Computed values

SrPd4In6 (space group I-42m), (100) surface, 10.5 Å film; mBEEF; work function φ: 4.26 eV
RuRh7 (space group Fm-3m), neutral Ru-on-Rh antisite (next to 12 Rh), 32-atom cell, Rh-rich; HSE06 hybrid DFT (remark: doubtful: it includes the strain energy of another functional's geometry); E_form: -0.19 eV
TiNiSi2 (space group P4/nmm); DFT (PBEsol); enthalpy of formation: -0.68 eV per atom
BaIrNiAs2 (space group I-4m2), (100) surface, 8.0 Å film; r²SCAN+rVV10; work function φ: 3.48 eV
Al₂C (space group P6₃/mmc), (101̄0) surface plane, thickness t = 13.5 Å; PET-OMAD-S (machine-learned potential); surface formation energy: 1.19 J/m²
MgTiF₆ (space group R3̄), antimony substitutional on titanium, 1 of 4 replaced; DFT (PBEsol); substitutional energy: 6.86 eV
Sn₂Ge₃SiN₈ (space group R3m), neutral vacancy on the tin sublattice (6-fold site), 28 atoms per supercell, pure elements as reference; DFT (PBEsol); E_form: 6.91 eV
Nb₂AgF₁₂, oxygen substitutional on fluorine (site 3 of 6) in a sheet, 1 of 24 replaced; DFT-LDA (remark: doubtful); work function φ: 8.38 eV